[harmonic transition-state theory on optB88-vdW//rev-vdW-DF2] the reaction SiBrCl2* → SiBrCl* + Cl* on Si-terminated hexagonal MoSi2(10-11) (remark: the same calculation in rev-vdW-DF2 missed its lab check on barriers; the surface itself rearranges): log10 of the forward rate constant in s⁻¹ (200 °C) = 9.3, log10 of the forward rate constant in s⁻¹ (300 °C) = 9.9, log10 of the forward rate constant in s⁻¹ (400 °C) = 10.4, log10 of the backward rate constant in s⁻¹ (300 °C, per site at unit coverages) = 2.9
[HSE06 (partly with r2SCAN force constants) + T-matrix and Boltzmann transport] zinc blende Ge0.5Si0.5, iron dopant on a germanium site (Fe(Ge)), ordered host, defect in charge state 0 (remark: the same calculation in r2SCAN missed its lab check; from a small supercell, whose images affect the defect strongly; the real, disordered material conducts heat much less well): lattice thermal conductivity at 300 K (1e17 defects/cm³) = 133 W/(m K), lattice thermal conductivity at 300 K (1e18 defects/cm³) = 132 W/(m K), lattice thermal conductivity at 300 K (1e19 defects/cm³) = 123 W/(m K), lattice thermal conductivity at 300 K (1e20 defects/cm³) = 82.3 W/(m K), lattice thermal conductivity at 300 K (1e21 defects/cm³) = 32.1 W/(m K)
[DFT-HSE06] GaInO4Zn (space group P2/m, #10), vacancy-vacancy pair (V(Zn)–V(Zn)), Ga and Zn ordered in rows, charge -1, spin 1/2, about C1 symmetry, nucleus: Ga with 4 O at 1.83 to 1.88 Å, 3.96 Å from the atom with the most spin (remark: the isotropic part lacks core polarization): isotropic ⁶⁹Ga hyperfine coupling a = 0.49 MHz, axial ⁶⁹Ga hyperfine coupling b (A∥ = a + 2b) = 0.50 MHz
[rev-vdW-DF2//r2SCAN+rVV10] hydroxylated α-cristobalite SiO2(101) with 4.9 single silanols per nm², reaction O-HfCl3* + iPrOH → O-HfCl2(OiPr)* + HCl (co-reactant's ligand exchange; following O-H* + HfCl4 → O-HfCl3* + HCl; the grafted Hf is bonded to one O and one OH of the surface), lateral cell area of 1.63 nm² (remark: not checked against measurements): adsorption energy before reaction (negative if bound) = -1.12 eV, reaction energy (from the separated reactants to the separated products) = -0.01 eV, reaction energy (from the separated reactants to the separated products, at the best site found) = -0.12 eV, reaction energy (from the separated reactants to the adsorbed products, before desorption) = -0.33 eV, desorption energy of the gaseous product = 0.32 eV
[r2SCAN + transition-state theory] oxygen vacancy (V_O) in amorphous gallium zinc oxide with Ga:Zn = 1:1, N = 162 atoms, sample 1 (remark: a learned potential made the glass; not checked against measurements): activation energy of the defect's diffusivity (charge +2, 100 to 400 °C) = 1.80 eV, log10 of the diffusivity's Arrhenius prefactor in cm²/s (charge +2, 100 to 400 °C) = -0.3
[r2SCAN+rVV10 on rescaled rev-vdW-DF2 geometries] one Hf atom filling a single Al vacancy 4.9 Å beneath the Al/Sc-terminated (111) facet of Al3Sc (remark: the same calculation in rev-vdW-DF2 missed its lab check on pure metals): substitution energy (Hf taken from solid Hf, Al returned to solid Al) = 1.28 eV
[harmonic transition-state theory on r2SCAN+rVV10//rev-vdW-DF2] the reaction Al(CH2CHCH2)(N(CH3)2)2* → Al(CH2CHCH2)(N(CH3)2)* + N(CH3)2* on Al/Co-terminated CoAl(110) (remark: the same calculation in rev-vdW-DF2 missed its lab check on barriers; the slab's lower magnetic state isn't used): log10 of the backward rate constant in s⁻¹ (300 °C, per site at unit coverages) = 9.9, log10 of the reaction probability per collision from the gas (300 °C) = 0.0
[DFT-r2SCAN] Mo3Si (space group Pm-3n, #223), freestanding [100]-oriented nanowire, 0.48 nm in diameter,, 6 atoms per unit cell, composition Mo4Si2, T = 300 K, transport along the wire axis (remark: not checked against measurements): ballistic conductance (Fermi level shifted by -0.2 eV) = 3.15 G₀, ballistic conductance (Fermi level shifted by -0.1 eV) = 0.293 G₀, ballistic conductance (Fermi level shifted by +0.1 eV) = 0.298 G₀, ballistic conductance (Fermi level shifted by +0.2 eV) = 1.97 G₀
[DFT-HSE06] oxygen vacancy near the a-Al2O3/β-Ga2O3(-201) interface, 1.1 Å into the amorphous Al2O3 from interface 1, total charge 0, reaction: the O vacancy + H2 → 2 H on its cations (remark: one path at one site in one model; not checked against measurements): forward barrier = 0.41 eV, reverse barrier = 2.56 eV, reaction energy (final less initial state) = -2.16 eV
[r2SCAN with semicore states] amorphous phase of In-Ga-Zn-O with 2:3:1 cation stoichiometry, In atom (bonded to 5 O at 2.09 to 2.36 Å), pristine structure from quench run 1 (remark: such values missed their lab check, which had only other elements; a learned potential made the glass): quadrupole coupling C_Q of ¹¹⁵In = 177 MHz
[RPBE on rescaled r2SCAN geometries] Al (space group Fm-3m, #225), freestanding [100]-oriented nanowire, 0.55 nm in diameter,, 6-atom repeat unit, axial transport at 300 K (remark: not checked against measurements; partly reconstructed from the ideal cut): ballistic conductance = 5.04 G₀, ballistic conductance per cross-sectional area = 1.58 ×10¹⁵ S/m², ratio to the bulk's ballistic conductance per area = 1.03, ratio to the bulk's conductivity (at the same constant relaxation time) = 0.969
[DD-PBE0 on HSE06 geometries] alpha-Al2O3 (space group R-3c), As on O's site, charge 0, spin 1/2, about C2 symmetry, nucleus: O with 4 Al at 1.86 to 2.05 Å, 2.74 Å from the atom with the most spin, mean of 2 alike: isotropic ¹⁷O hyperfine coupling a = -12.6 MHz, axial ¹⁷O hyperfine coupling b (A∥ = a + 2b) = -4.35 MHz, quadrupole coupling eQVzz/h of ¹⁷O = 3.54 MHz, net spin on the atom (in its Voronoi cell) = 0.029 electrons
[r2SCAN+rVV10] antipolar o-ZrO2 (Pbca) with 6.25% of cation sites occupied by Sc and 6.25% by Nb, unstressed, disorder represented by a single Zr28Sc2Nb2O64 quasirandom cell: volume per cation site = 33.35 Å³
[ωB97X-D3(BJ)] gaseous SeCl(NH2)⁺, doublet, cation of: amidochloroselenium: Hirshfeld charge on the Se atom = 0.60 e, Hirshfeld charge on the Cl atom = 0.13 e, Hirshfeld charge on the amido ligand = 0.28 e, Hirshfeld spin population on the Se atom = 0.57, Hirshfeld spin population on the Cl atom = 0.09, Hirshfeld spin population on the amido ligand = 0.34
[harmonic transition-state theory on RPBE//rev-vdW-DF2] Al(CH3CH(CH2)CH3)I* → AlI* + CH3CH(CH2)CH3* on the Al-terminated Al3Ta(110) surface: log10 of the forward rate constant in s⁻¹ (200 °C) = 4.4, log10 of the forward rate constant in s⁻¹ (300 °C) = 5.8, log10 of the forward rate constant in s⁻¹ (400 °C) = 6.8
[DFT-HSE06] Cu2LuSi2 (space group I4/mmm, #139), r2SCAN-relaxed structure: product ρλ of resistivity and mean free path (constant mean free path, along a) = 18.2 ×10⁻¹⁶ Ω m², product ρλ of resistivity and mean free path (constant mean free path, along c) = 18.9 ×10⁻¹⁶ Ω m², product ρλ of resistivity and mean free path (constant mean free path, from the conductivity's mean over directions) = 18.4 ×10⁻¹⁶ Ω m²
[vdW-DF2] benzene adsorbed on Ru(0001), with a quarter layer of O in hcp hollows (2×2), coverage 0.99 per nm², intact (remark: not checked against measurements): adsorption energy (negative if bound) = -0.52 eV
[ωB97M-V//PBE0-D3(BJ)] gas-phase reaction Si(OMe)3(OEt) → Si(OH)(OMe)3 + C2H4 (remark: not checked against measurements): activation enthalpy at 298 K (one step) = 259.9 kJ/mol, Gibbs energy of activation at 298 K and 1 bar (one step) = 260 kJ/mol, Gibbs energy of activation at 500 K and 1 bar (one step) = 259 kJ/mol, Gibbs energy of activation at 700 K and 1 bar (one step) = 258 kJ/mol
[r2SCAN-D4//PBE0-D3(BJ)] gas-phase reaction Ta(OMe)5 + NH3 → Ta(NH2)(OMe)4 + MeOH (remark: not checked against measurements; the saddle lies below the separated products; the barrier from the reactants' complex may be much higher): activation enthalpy at 298 K (one step, from separated reactants) = 6.1 kJ/mol
[optB88-vdW on rev-vdW-DF2 geometries] clean molybdenum (110) surface, ordered monolayer of the phosphonic acid C4H11O3P (R-PO(OH)2 → RPO3H* + ½ H2, R = butyl), grafting density 3.58 molecules/nm², 1 per simulation cell (remark: not checked against measurements; noisy by about 0.05 eV): work function of the uncoated surface = 4.85 eV
[rev-vdW-DF2] Rh(cyclo[CCHCHCHCH])(cod) adsorbed on Rh(111), cod: 1,5-cyclooctadiene (remark: this method missed its lab check): formation energy (against Rh(s), CH4(g) and H2(g)) = 10.97 eV
[DFT-r2SCAN] amorphous phase of In-Ga-Zn-O with 1:1:2 cation stoichiometry, O atom (neighbours Ga at 1.88 Å (which has 4 O), In at 2.06 Å (5 O), In at 2.19 Å (6 O)), pristine structure from quench run 2 (remark: not checked against measurements; a learned potential made the glass): initial-state O 1s binding-energy shift (relative to its element's mean in the defect-free film) = 0.23 eV
[r2SCAN ΔSCF on r2SCAN+rVV10 geometries] bare cubic TaN(100), distorted, surface Ta atom (bonded to 5 N and H, and to C of the adsorbate; 0.7 Å below the adsorbate-free surface's top heavy atom; one of 2 alike) beside intact adsorbed AlMe3, coverage 0.65 per nm² (remark: its lab check passed, but had no case like this; the thin slab distorts; the surface is metastable, as it has a lower form; the slab is probably too thin, so it may be 0.4 eV off; its calibration, in a metal, may not carry over): core-level Ta 4f7/2 binding energy (from the Fermi level, calibrated to one measured line) = 23.94 eV
[DFT-r2SCAN] Al segregant at the Σ11 (113)[1-10] STGB in fcc Ir, replacing the least crowded iridium atom, one solute atom for every 0.86 nm² (remark: this method missed its lab check): segregation energy from a substitutional site in bulk Ir (negative if bound) = 0.01 eV